a-InGaZnO4 (cooling rate 3 K/ps), O atom (bonded to 2 In and 1 Ga; 2.60 Å from the defect) at an O vacancy (charge +2; the missing O was bonded to 1 In and 2 Ga; nearest metals Ga at 2.2 Å, In at 2.5 Å, Ga at 2.7 Å, Ga at 3.2 Å and In at 3.7 Å); DFT (r2SCAN) (remark: such values missed their lab check; a learned potential made the glass; includes a lasting rearrangement of the glass); C_Q(¹⁷O): 4.38 MHz; asymmetry ηQ of the quadrupole coupling tensor: 0.75
amorphous gallium zinc oxide with an atomic Ga:Zn ratio of 5:1, O atom (bonded to 1 Ga and 2 Zn; to 2 Ga and 2 Zn without the defect; 2.58 Å from the defect) at an O vacancy holding one H (charge +1; as H on metal; the missing O was bonded to 2 Ga and 2 Zn; nearest metals Ga at 1.9 Å, Zn at 2.0 Å, Zn at 2.3 Å, Ga at 2.4 Å and Ga at 3.2 Å); HSE06 on r2SCAN geometries (remark: such values missed their lab check; a learned potential made the glass); C_Q(¹⁷O): 5.46 MHz
amorphous In-Ga oxide (In:Ga = 1:1), O atom (bonded to 2 In and 1 Ga; 1.55 Å from the defect) at interstitial H (charge -1; as a hydroxyl; nearest metals Ga at 2.4 Å, Ga at 2.4 Å, Ga at 2.6 Å, In at 2.9 Å and In at 3.1 Å); LAK on r2SCAN geometries (remark: such values missed their lab check; a learned potential made the glass; it may ionize in a larger cell; metals trap two of the electrons, and in HSE06 such forms are almost never as stable as charge +1; includes a lasting rearrangement of the glass); C_Q(¹⁷O): 3.77 MHz